Calculated properties

According to OFR2, Sc substituting for Hf in HfRuGa5 in P4/mmm (1 in 4) (remark: doubtful: it includes the strain energy of another functional's geometry) has a substitution energy of -0.68 eV. At the HSE06+D3(BJ) level, Al_Pt in PtTe in No. 166 (site fraction 1/14) shows a substitution energy of 0.45 eV. At the DFT (PBEsol) level, W_Ta in hexagonal tantalum diboride (site fraction 1/8) shows a substitution energy of 1.73 eV. According to hybrid DFT (HSE06), Mg_Al (next to 4 P) in InAl3P3Sb in No. 160 (site fraction 1/12) (remark: doubtful: it includes the strain energy of another functional's geometry) has a substitution energy of 0.44 eV. At the DFT (r2SCAN) level, Sn substituting for Ga in Na3GaI4 in I4/mmm (1 in 4) shows a substitution energy of 1.48 eV. At the DFT (r2SCAN) level, Ag substituting for Cu (site 2 of 2) in Cu2ZnSiS4 in Pc (1 in 8) shows a substitution energy of 0.50 eV. At the SevenNet-l3i5 (machine-learned potential) level, As_O (site 2 of 2) in NaHgPO4 in No. 63 (site fraction 1/16) shows a substitution energy of 4.25 eV. At the PET-OMat-S+D3(BJ) (machine-learned potential) level, Bi substituting for Se (site 1 of 4) in TiSn2S2Se4 in Cm (1 in 12) shows a substitution energy of 0.70 eV. At the MACE-MPA-0 (machine-learned potential) level, Ag_Pt (next to 3 Al and 6 Hf) in HfPtAl in No. 189 (site fraction 1/9) shows a substitution energy of 2.50 eV. At the hybrid DFT (HSE06) level, P substituting for S in Li2PbSnS2Se2 in C2 (1 in 8) shows a substitution energy of 2.56 eV. At the DFT (r2SCAN) level, Zn substituting for Cu in AgCuHgGeS4 in I-4 (1 in 4) shows a substitution energy of -0.23 eV. At the hybrid DFT (HSE06) level, Zr_Y in YAl6 in No. 125 (site fraction 1/4) shows a substitution energy of 0.91 eV. According to optB88-vdW, In_Al in Sr2Pd4Zn3Al in No. 115 (site fraction 1/4) (remark: doubtful: it includes the strain energy of another functional's geometry) has a substitution energy of 0.45 eV. At the hybrid DFT (HSE06) level, Be_B in magnesium boronitride in No. 123 (site fraction 1/8) shows a substitution energy of 1.36 eV. According to rMS-RPBEl, Ti_Pb in lead diselenide in No. 140 (site fraction 1/8) has a substitution energy of -0.37 eV. According to r2SCAN+rVV10, Ni_Co in Pb2CoTeO6 in No. 12 (site fraction 1/4) has a substitution energy of 0.05 eV.